compound & symmetry & functional & result \\
\hline
ordered Mg$_{0.5}$Zn$_{0.5}$GeO$_3$ & R3, no. 146 & a calculation of effective masses (r²SCAN on HSE06's structure, without spin-orbit coupling) & depth of the highest opposite-spin valence state below the valence band maximum 0.00 eV \\
Ba7HfSn6O21 & R-3m & a calculation of effective masses (r²SCAN on HSE06's structure, without spin-orbit coupling) & depth of the highest opposite-spin valence state below the valence band maximum 0.00 eV \\
Na2GeTeO6 & R3 & a calculation of effective masses (r²SCAN on HSE06's structure, without spin-orbit coupling) & depth of the highest opposite-spin valence state below the valence band maximum 0.00 eV \\
AgCuZrS3 & Pmma & a calculation of effective masses (r²SCAN on HSE06's structure, without spin-orbit coupling) & depth of the highest opposite-spin valence state below the valence band maximum 0.00 eV; average effective mass of the heavier carrier (r2SCAN) 0.59 m_e \\